Calculated properties

We ran optB88-vdW on Se3TeW2 [P3m1] and found that its mean atomic volume is 22.8 Å3/atom. We ran r2SCAN+rVV10 on In2Ga4AlP7 [Imm2] and found that its formation energy per atom is -0.48 eV atom⁻¹. When As2STe2 [R-3m] is calculated with r2SCAN+D3(BJ), the formation energy per atom is -0.06 eV atom⁻¹. We ran r2SCAN on AsO3Y [R3m] and found that its a-axis lattice constant is 6.092 Å, its length of lattice vector c is 8.113 Å, its density is 4.047 g/cc and its nearest-neighbor distance averaged over all atoms is 1.875 Å. We ran r2SCAN on K3NaO8W2 [P-3m1] and found that its highest phonon frequency at q = 0 for the cell used in the calculation is 957.8 cm-1. We ran WC on Ru3Ti5 [P4/mmm] and found that its computed E_g is 0.00 eV. When FeSc5Se6 [P-31m] is calculated with PBEsol+DMFT (remark: not the ground state), the maximum long-time d-shell magnetic moment in the paramagnetic phase is 2.589 μ_B and the instantaneous d-shell moment (maximum over sites) is 2.722 μ_B. We ran HSE06 on Al2AuNb [P4/mmm] (+1% (100) biaxial strain) (remark: without LO-TO splitting) and found that its top zone-centre optical mode is 323 cm-1. We ran GW (G0W0 from PBEsol) on CdCl6SbTl [P312] and found that its computed E_g is 4.51 eV. We ran PBEsol on AgF6GaSn [P312] (-3% (11-20) biaxial strain) (remark: without LO-TO splitting) and found that its top zone-centre optical mode is 496 cm-1. When Ba4CuO6Zn [C2/m] is calculated with sX-LDA, the computed E_g is 2.35 eV. When BiGe2Mg2P3 [C2] is calculated with r2SCAN+SOC, the hole eff. mass (directional harmonic avg.) is 0.236 m_0. When Ba4AlGaTe8 [Pm] is calculated with r2SCAN, the mean separation ⟨d⟩ between aluminum and its 4 closest neighbors is 2.622 Å and the mean separation ⟨d⟩ between gallium and its 4 closest neighbors is 2.632 Å. We ran r2SCAN on NiAs-type MgS [P63/mmc] and found that its a-axis lattice constant is 3.645 Å, its length of lattice vector c is 6.148 Å, its density is 2.646 g/cc, its nearest-neighbor distance averaged over all atoms is 2.606 Å and its mean separation ⟨d⟩ between sulfur and its 6 closest neighbors is 2.606 Å. Experiment gives MgS (Fm-3m) a density of 2.66 g/cm³ (calculated from X-ray cell). When AsCdGeP [I212121] is calculated with optB88-vdW, the mean atomic volume is 24.8 Å3/atom. When L12-ordered CoPt3 (+3.6% shear, axes [110] and [001]) is calculated with PBEsol+DMFT, the maximum long-time d-shell magnetic moment in the paramagnetic phase is 1.747 μ_B, the instantaneous d-shell moment (maximum over sites) is 1.985 μ_B and the QP mass enhancement is 3.654.